First-principles data

## HfPdAl (space group Pnma)
r2SCAN results
width of hyperbolic range: 0.00 eV
mean interband ε2 from 800 to 2500 nm: 39

## La3Se2S (space group P-3m1)
r²SCAN+rVV10 results
interband ε2 (3 eV): 1.8
interband ε2 (5 eV): 6.2

## MgPd2 (space group C2/m)
r2SCAN results
plasma frequency: 5.01 eV
rms Fermi velocity: 6.99 ×10⁵ m/s
resistivity times mean free path: 14.4 ×10⁻¹⁶ Ω m²
lowest plasma frequency: 4.76 eV
highest plasma frequency: 5.27 eV
resistivity times mean free path along best axis: 13.1 ×10⁻¹⁶ Ω m²

## TlCu3Se2 (space group C2/m)
r2SCAN results
bulk modulus: 45 GPa

## CuRuO3F (space group P-1)
r²SCAN+U results
mean Bader charge (Cu): 1.30 e
mean Bader charge (Ru): 2.13 e
mean Bader charge (O): -0.91 e
mean Bader charge (F): -0.70 e

## Sc3P2 (space group Pnma)
r2SCAN results
permittivity at 633 nm (ε1): 3.0
permittivity at 633 nm (ε2): 6.9

## Cs2PdAt2Cl4 (space group I4/mmm)
r²SCAN+rVV10 results
volume: 33 Å³/atom

## Pr6Fe13Cd (space group I4/mcm)
r2SCAN results
net moment without 4f moments: 30.65 μB per formula unit
magnetisation without 4f moments: 0.91 T
spin polarisation at Fermi level percent without 4f moments: -40